First-principles data

| formula | symmetry | case | method | result | measured |
|---|---|---|---|---|---|
| LiTaN2 | Pnma | - | r²SCAN | formation energy from the elements -1.28 eV per atom | - |
| KPdCrF6 | R-3m | - | the learned potential PET-OMATPES | energy of the lowest-lying other structure found minus that of the crystal (machine-learning interatomic potential at its own optimised geometries) -41 meV atom⁻¹ | - |
| FeCo2Zn | Fm-3m | - | r²SCAN | mean atomic volume 11.4 A^3/atom | - |
| TiFeCo2 | P4/mmm | - | r²SCAN | total magnetic moment per atom 1.43 μB/atom | - |
| C40 niobium disilicide | P6222 | - | the RPA on formation and cohesion (on PBEsol's orbitals) | RPA formation energy -0.53 eV per atom | formation enthalpy = -32.1 kcal/mol, or -0.464 eV/atom (298 K) |
| NaCl-type holmium monoxide | - | - | r²SCAN | mean atomic volume 13.5 A^3/atom | - |
| Ba5Au4P5 | R-3m | no spin | GGA-PBE | mean atomic volume 27.5 A^3/atom | - |
| cesium hexafluoroantimonate | Fm-3m | - | HSE | calculated VBM–CBM gap 8.12 eV | - |